Simulation summary

At the r²SCAN level, an In atom (neighbours O at 2.09, 2.20, 2.25, 2.28 and 2.28 Å; nearest metal Ga at 3.07 Å; 2.06 Å from the defect) with the most spin in its sphere at an O vacancy (charge +1; the missing O was bonded to 3 In and 1 Zn; nearest metals In at 2.1 Å, Zn at 2.2 Å, In at 2.6 Å, In at 3.1 Å and In at 3.3 Å) in a-InGaZnO4 cooled at a rate of 3 × 10¹² K/s (remark: a learned potential made the glass; it may ionize in a larger cell; this form is never the stable one in HSE06) shows a Ns↑ − Ns↓ in the atom's PAW sphere of 0.083 electrons, a p spin population ρp inside the atom's PAW sphere of 0.033 electrons and a l = 2 spin population in the atom's PAW augmentation sphere of 0.002 electrons.